1. Si(100)-(2×1), with one H on each dimer atom, carrying the product of Ru(dmbd)(CO)3 → Ru(dmbd)(CO)2* + CO, H2 adsorbed, 1.18 nm² cell: transition-state theory on r2SCAN+rVV10 (remark: not checked against measurements) base-10 logarithm of the Arrhenius A factor for non-dissociative desorption in s⁻¹ at 250 °C 12.6, log10[k_des,mol (s⁻¹)] at 150 °C 12.8, log10[k_des,mol (s⁻¹)] at 250 °C 12.8, log10[k_des,mol (s⁻¹)] at 350 °C 12.8, log10[k_des,mol (s⁻¹)] at 450 °C 12.7
2. bare Cu(100), HfCl4 adsorbed on a full inhibitor layer of (dimethylamino)trimethylsilane (bound by SiMe3(NMe2) → SiC5H14N* + ½ H2; 2.0 per nm²), 1.01 nm² cell: transition-state theory on r2SCAN+rVV10 (remark: not checked against measurements; it binds more strongly between the inhibitors; rates may be too high at low temperature; with estimated vibrations) base-10 logarithm of the Arrhenius A factor for non-dissociative desorption in s⁻¹ at 250 °C 16.6